DFT results

When Th(100)/LiF(100) is calculated with r²SCAN+rVV10 (remark: this method failed a lab check: work of separation), the work of separation W_sep is 0.297 J m⁻².
We ran r²SCAN+rVV10 on Ru₇B₃(0001)/CdF₂(111) (remark: this method failed a lab check: work of separation) and found that its work of separation W_sep is 1.31 J m⁻².
We ran r²SCAN+rVV10 with HSE06 band edges on Fm-3m KCl(100) on R-3m CuCrO2(1-102) and found that its valence-band edge of KCl above that of CuCrO₂ is -2.46 eV and its conduction-band edge of KCl above that of CuCrO₂ is 0.874 eV.
When Zr(0001) on a MgF₂(110) (rutile structure) substrate is calculated with r²SCAN+rVV10, the separation between the metal and substrate slabs is 2.04 angstrom.